{"compound": "ordered Ga0.75Al0.25P", "space_group": "P-43m", "system": "substitutional Ta impurity at the Ga site, ordered alloy", "method": "HSE06 hybrid DFT", "minimum Ta–P interatomic distance in charge state -1 [Å]": 2.43, "displacement of Ta from the lattice site in charge state -1 [Å]": 0.10}
{"compound": "C-doped InAlP2 (P4̅m2), 6.25% C_P, 1.4×10²¹ cm⁻³", "system": "ordered alloy, periodically repeated neutral dopants, lattice constants fixed at the undoped r2SCAN values, no SOC", "method": "LAK on r2SCAN geometries", "remark": "the same calculation in HSE06 missed its lab check", "optical effective mass along c of the undoped host in the rigid-band approximation at the same hole concentration [m_e]": 0.758, "Drude optical mass transverse to c for the rigid valence bands of the undoped host with the same number of holes [m_e]": 0.720}
{"compound": "amorphous mixed oxide of indium, gallium and zinc in the atomic proportions 4:2:3", "system": "O atom (neighbours In at 2.08 Å (which has 5 O), Zn at 2.17 Å (4 O), In at 2.17 Å (5 O), In at 2.23 Å (6 O); 2.51 Å from the defect) at an O vacancy (charge 0; the missing O was bonded to 1 In, 1 Ga and 2 Zn; nearest metals Ga at 1.5 Å, Zn at 1.7 Å, Zn at 2.1 Å, In at 2.4 Å and Zn at 3.4 Å)", "method": "r2SCAN with a full core hole", "remark": "such values missed their lab check; a learned potential made the glass", "ΔE_onset (O K-edge XAS, relative to the same atom without the defect) [eV]": -0.32, "O K-edge NEXAFS centroid shift referenced to the same atom without the defect [eV]": -0.12}
{"compound": "gaseous Co(CO)(NO)(thf)", "system": "name: carbonyl(nitrosyl)(tetrahydrofuran)cobalt", "method": "B2GP-PLYP-D3(BJ)//ωB97X-D3(BJ)", "remark": "not checked against measurements; an electronic state is unsure; not a one-electron transition, so may not be a spectrum's first strong band", "anion VDE (anion is a weakly bound complex of fragments) [eV]": 2.13}